Q: What does HSE06 hybrid DFT give for MgHfNi2 in Fm-3m, cubic?
A: The elastic constant C44 is 64.35 GPa, the Poisson's ratio (Hill average) is 0.323, the longitudinal speed of sound in a polycrystal is 4.750 km/s, the transverse speed of sound in a polycrystal is 2.431 km/s and the elastic Debye temperature is 330.5 K.